DFT results

r²SCAN+rVV10 run on GeBi2Te4 in R-3m, -0.75% uniaxial strain along [1-100] finished: mean transverse strain = 0.244 %